Computed values

Compound & Symmetry & Theory & Result \\
\hline
intermetallic LaYCo₂Ga₂ & P-3m1 & DFT (r2SCAN) & states at the Fermi level per eV per atom of its element (La 5d) 0.84; states at the Fermi level per eV per atom of its element (La 4f) 0.12; states at the Fermi level per eV per atom of its element (Y 4d) 0.64; states at the Fermi level per eV per atom of its element (Co 3d) 0.99; states at the Fermi level per eV per atom of its element (Ga 4s) 0.024; states at the Fermi level per eV per atom of its element (Ga 4p) 0.64 \\
lanthanum zinc germanide LaZn₃Ge & Cmcm & DFT (r2SCAN) & states at the Fermi level per eV per atom of its element (La 5d) 0.62; states at the Fermi level per eV per atom of its element (La 4f) 0.097; states at the Fermi level per eV per atom of its element (Zn 3d) 0.008; states at the Fermi level per eV per atom of its element (Ge 4s) 0.022; states at the Fermi level per eV per atom of its element (Ge 4p) 0.22 \\